We ran hybrid DFT (HSE06) on a complex of the hydrogen interstitial and nitrogen on the oxygen site (H<sub>i</sub>–N<sub>O</sub>) in sinoite (disilicon dinitride oxide) (charge +1, spin 1/2, about Cs symmetry, nucleus: Si with 1 O at 1.62 Å and 3 N at 1.71 to 1.74 Å, 3.64 Å from the atom with the most spin, mean of 2 alike) (remark: the isotropic part lacks core polarization) and found that its smallest-magnitude principal value of the ²⁹Si hyperfine tensor is 4.77 MHz, its intermediate-magnitude principal value of the ²⁹Si hyperfine tensor is 5.10 MHz and its largest-magnitude principal value of the ²⁹Si hyperfine tensor is 5.34 MHz.

When a substitutional manganese atom (Mn<sub>Si</sub>) in diamond cubic silicon (Fd-3m) (charge 0, spin 3/2, about C3v symmetry, nucleus: Si with 3 Si at 2.33 to 2.34 Å and 1 Mn at 2.42 Å, 2.42 Å from the atom with the most spin) is calculated with hybrid DFT (HSE06) (remark: may be spin-contaminated; the isotropic part lacks core polarization), the smallest-magnitude principal value of the ²⁹Si hyperfine tensor is 16.6 MHz, the intermediate-magnitude principal value of the ²⁹Si hyperfine tensor is 18.9 MHz and the largest-magnitude principal value of the ²⁹Si hyperfine tensor is 18.9 MHz.

We ran hybrid DFT (HSE06) on arsenic substituting for silicon (As<sub>Si</sub>) in alpha-quartz silica (charge 0, spin 1/2, about C2 symmetry, nucleus: Si with 4 O at 1.61 to 1.63 Å, 3.13 Å from the atom with the most spin, mean of 2 alike) (remark: this charge is never the stable one; the isotropic part lacks core polarization) and found that its smallest-magnitude principal value of the ²⁹Si hyperfine tensor is -0.11 MHz, its intermediate-magnitude principal value of the ²⁹Si hyperfine tensor is 0.33 MHz and its largest-magnitude principal value of the ²⁹Si hyperfine tensor is 0.96 MHz.

We ran hybrid DFT (HSE06) on a complex of the hydrogen interstitial and boron substituting for carbon (H<sub>i</sub>–B<sub>C</sub>) in 4H-silicon carbide (4H polytype, charge -1, spin 1/2, on the quasi-cubic site of C, about Cs symmetry, nucleus: Si with 3 C at 1.89 to 1.91 Å and 1 B at 1.93 Å, 2.9 Å from the atom with the most spin, mean of 2 alike) (remark: this charge is never the stable one; the isotropic part lacks core polarization) and found that its smallest-magnitude principal value of the ²⁹Si hyperfine tensor is -11.5 MHz, its intermediate-magnitude principal value of the ²⁹Si hyperfine tensor is -12.5 MHz and its largest-magnitude principal value of the ²⁹Si hyperfine tensor is -25.3 MHz.

When a complex of phosphorus substituting for silicon and carbon substituting for nitrogen (P<sub>Si</sub>–C<sub>N</sub>) in β-silicon nitride (charge -1, spin 1/2, on the N site with 3 Si at a mean 1.74 Å, about Cs symmetry, nucleus: Si with 4 N at 1.71 to 1.74 Å, 5.87 Å from the atom with the most spin, mean of 2 alike) is calculated with hybrid DFT (HSE06) (remark: this charge is never the stable one; the isotropic part lacks core polarization), the smallest-magnitude principal value of the ²⁹Si hyperfine tensor is -15.0 MHz, the intermediate-magnitude principal value of the ²⁹Si hyperfine tensor is -15.1 MHz and the largest-magnitude principal value of the ²⁹Si hyperfine tensor is -17.6 MHz.